Within transition-state theory on r²SCAN+rVV10, the reaction Ru(EtCp)2 → C14H17Ru* + H* (by C-H scission, on the surface's metal atoms; Ru(EtCp)2 = bis(ethylcyclopentadienyl)ruthenium) at a full inhibitor layer of phenylphosphonic acid (bound by PhPO3H2 → PC6H6O3* + ½ H2; 4.5 per nm²) on bare TiN(100) surface (1.78 nm² cell, gas at 10 Pa) (remark: not checked against measurements; from a constrained structure, not a true saddle; its electronic state is in doubt; the final products' energy is unknown; with estimated vibrations) is found to have a common logarithm of the net per-site reaction rate in s⁻¹ at 150 °C, competition from other reactions ignored of -34.6, a common logarithm of the net per-site reaction rate in s⁻¹ at 250 °C, competition from other reactions ignored of -28.1 and a common logarithm of the net per-site reaction rate in s⁻¹ at 350 °C, competition from other reactions ignored of -23.7.

Within transition-state theory on optB88-vdW//r²SCAN+rVV10, the reaction O-H* + Hf(NMe2)4 → O-Hf(NMe2)3* + HNMe2 (Hf(NMe2)4 = tetrakis(dimethylamido)hafnium) at a full inhibitor layer of p-toluidine (bound by toluidine + OH* → C7H8N* + H2O; 4.2 per nm²), less one molecule per cell, on amorphous HfO₂ with 6.7×10¹⁴ OH/cm² (1.19 nm² cell, gas at 10 Pa) (remark: not checked against measurements; from a constrained structure, not a true saddle; one patch of a glass that a learned potential made; with estimated vibrations) is found to have a common logarithm of the net per-site reaction rate in s⁻¹ at 150 °C, competition from other reactions ignored of -27.3, a common logarithm of the net per-site reaction rate in s⁻¹ at 250 °C, competition from other reactions ignored of -23.1 and a common logarithm of the net per-site reaction rate in s⁻¹ at 350 °C, competition from other reactions ignored of -20.3.

Within transition-state theory on r²SCAN+rVV10, the reaction Hf(OiPr)4 → C12H27HfO4* + H* (by C-H scission, with the H going to the surface's N; Hf(OiPr)4 = tetraisopropoxohafnium) on bare c-TaN(100) (distorted) (1.54 nm² cell, gas at 10 Pa) (remark: this method missed its lab check on sticking probabilities; a structure isn't fully relaxed; the ideal slab's distortion is peculiar to this cell; the product can fall back, so it assumes a further step that takes 1 s; with estimated vibrations) is found to have a common logarithm of the net per-site reaction rate in s⁻¹ at 150 °C, competition from other reactions ignored of -10.5, a common logarithm of the net per-site reaction rate in s⁻¹ at 250 °C, competition from other reactions ignored of -8.6, a common logarithm of the net per-site reaction rate in s⁻¹ at 350 °C, competition from other reactions ignored of -7.4 and a common logarithm of the net per-site reaction rate in s⁻¹ at 450 °C, competition from other reactions ignored of -6.5.

The reaction [C4H10O3Si]* + Ru(tmm)(CO)3 → [C4H10O3Si]Ru(tmm)(CO)2* + CO (Ru(tmm)(CO)3 = tricarbonyl(trimethylenemethane)ruthenium) at a full inhibitor layer of butyltrihydroxysilane (bound by Si(nBu)(OH)3 → SiC4H11O3* + ½ H2; 5.1 per nm²), less one molecule per cell, on bare ruthenium(0001) (1.57 nm² cell, gas at 10 Pa) was studied in transition-state theory on r²SCAN+rVV10 (remark: not checked against measurements; the reference layer relaxed to a lower form; with estimated vibrations), where its common logarithm of the net per-site reaction rate in s⁻¹ at 150 °C, competition from other reactions ignored equals -19.2, its common logarithm of the net per-site reaction rate in s⁻¹ at 250 °C, competition from other reactions ignored equals -15.7 and its common logarithm of the net per-site reaction rate in s⁻¹ at 350 °C, competition from other reactions ignored equals -13.4.

Within transition-state theory on optB88-vdW//r²SCAN+rVV10, the reaction [C4H9S]* + WF6 → F* + [C4H9S]WF5* at a full inhibitor layer of butanethiol (bound by BuSH → C4H9S* + ½ H2; 6.1 per nm²) on bare tungsten(110) (1.48 nm² cell, gas at 10 Pa) (remark: not checked against measurements; a higher saddle may lie on the way; an inhibitor lifts off the surface, over an unknown barrier; from a constrained structure, not a true saddle; includes a rearrangement of the surface; the adsorbed precursor is ionized, so this holds only at about one per cell; the product can fall back, so it assumes a further step that takes 1 s; the top may be a constrained point on the way into the layer; with estimated vibrations) is found to have a common logarithm of the net per-site reaction rate in s⁻¹ at 250 °C, competition from other reactions ignored of -14.6, a common logarithm of the net per-site reaction rate in s⁻¹ at 400 °C, competition from other reactions ignored of -14.5 and a common logarithm of the net per-site reaction rate in s⁻¹ at 550 °C, competition from other reactions ignored of -14.4.

Within transition-state theory on optB88-vdW//r²SCAN+rVV10, the reaction O-H* + Ir(MeCp)(chd) → O-Ir(chd)* + MeCpH (Ir(MeCp)(chd) = (1,3-cyclohexadiene)(methylcyclopentadienyl)iridium) on methylated amorphous SiO₂ as a model for SiOCH, with 2.8 Si–CH₃ nm⁻² and 1.4 OH nm⁻² (1.45 nm² cell, gas at 10 Pa) (remark: r2SCAN+rVV10 missed its lab check on sticking probabilities; one patch of a glass that a learned potential made; the slab may have a lower form) is found to have a common logarithm of the net per-site reaction rate in s⁻¹ at 150 °C, competition from other reactions ignored of -8.1, a common logarithm of the net per-site reaction rate in s⁻¹ at 250 °C, competition from other reactions ignored of -5.9, a common logarithm of the net per-site reaction rate in s⁻¹ at 350 °C, competition from other reactions ignored of -4.6 and a common logarithm of the net per-site reaction rate in s⁻¹ at 450 °C, competition from other reactions ignored of -3.9.

The reaction N-H* + Cu(dmap)2 → N-Cu(dmap)* + Hdmap (Cu(dmap)2 = bis(1-dimethylamino-2-propoxo)copper) on non-crystalline Si₃N₄ with 4.3 surface NH₂ and 4.3 surface NH per square nanometer (2.33 nm² cell, gas at 10 Pa) was studied in transition-state theory on r²SCAN+rVV10 (remark: this method missed its lab check on sticking probabilities; its edge-sharing tetrahedra may be unusually reactive; one patch of a glass that a learned potential made; the slab has a lower form), where its common logarithm of the net per-site reaction rate in s⁻¹ at 150 °C, competition from other reactions ignored equals 1.2, its common logarithm of the net per-site reaction rate in s⁻¹ at 250 °C, competition from other reactions ignored equals 1.9, its common logarithm of the net per-site reaction rate in s⁻¹ at 350 °C, competition from other reactions ignored equals 1.5 and its common logarithm of the net per-site reaction rate in s⁻¹ at 450 °C, competition from other reactions ignored equals 1.0.

The reaction [C4H9S]* + Ru(EtCp)2 → EtCp* + [C4H9S]Ru(EtCp) (Ru(EtCp)2 = bis(ethylcyclopentadienyl)ruthenium) at a full inhibitor layer of butanethiol (bound by BuSH + NH2* → C4H9S* + NH3; 3.4 per nm²), less one molecule per cell, on Si(100)-2×1 fully covered by H–Si–Si–NH₂ dimers with the same orientation along the row (1.18 nm² cell, gas at 10 Pa) was studied in transition-state theory on HSE06-D3(BJ)//r²SCAN+rVV10 (remark: not checked against measurements; a higher saddle may lie on the way; crowded by its periodic images; from a constrained structure, not a true saddle; with estimated vibrations), where its common logarithm of the net per-site reaction rate in s⁻¹ at 150 °C, competition from other reactions ignored equals -38.2, its common logarithm of the net per-site reaction rate in s⁻¹ at 250 °C, competition from other reactions ignored equals -31.5 and its common logarithm of the net per-site reaction rate in s⁻¹ at 350 °C, competition from other reactions ignored equals -27.0.